With HSE12, we obtain for CaTaO$_3$ [R3c, no. 161] a computed band gap of 0.00 eV.